Calculated properties

Mn9Co3O16 [P-4m2] | r2SCAN | net spin moment 0.07 μB/atom
fcc Ni | PBEsol | net spin moment 0.60 μB/atom; vs experimental value: saturation moment per atom 0.6 μB (fcc)
VSn3S7Se [P3m1], -1% biaxial strain in the (0001) plane | LDA | net spin moment 0.09 μB/atom
tetragonal cerium iron silicide CeFeSi [P4/nmm] | PW91 | net spin moment 0.00 μB/atom
monoclinic cadmium manganese telluride CdMnTe2 [Cm], biaxial ε_∥ = +1.5%, (001) plane | PBEsol0 | net spin moment 0.00 μB/atom
HfTi2VO8 [Cm], +3% biaxial strain in the (001) plane | PBE | net spin moment 0.08 μB/atom
tetragonal magnesium iron telluride Mg3FeTe4 [P-4m2], biaxial ε_∥ = +1.2%, (110) plane | LDA | net spin moment 0.00 μB/atom
trigonal strontium manganese arsenide SrMn2As2 [P-3m1], in the SrMn2P2 lattice | PBEsol | net spin moment 0.75 μB/atom
triclinic ordered Ba0.75Ca0.25CrO3 [P1] | PBE+U | net spin moment 0.40 μB/atom
rhombohedral titanium bismuth iron oxide TiBiFe2O6 [R3], biaxial ε_∥ = +1.5%, (0001) plane | PBEsol | net spin moment 0.01 μB/atom
WMoCo6 [P-6m2], +1.6% biaxial strain in the (11-20) plane | PBE | net spin moment 0.24 μB/atom
bcc Ir | PBEsol | net spin moment 0.36 μB/atom
orthorhombic niobium chromium carbide NbCr3C4 [Pmmm], in the VCr3C4 lattice | PBE | net spin moment 0.27 μB/atom
cubic TiAg intermetallic [Pm-3m] | PBEsol | net spin moment 0.50 μB/atom
tetragonal Fe5Co2PdNi2 intermetallic [P4/mmm], uniaxial strain ε = -1.5% along [001] | PBE | net spin moment 1.88 μB/atom
Rh2AuAg [P2/m], on the lattice of Pt2AuAg | PBEsol | net spin moment 0.00 μB/atom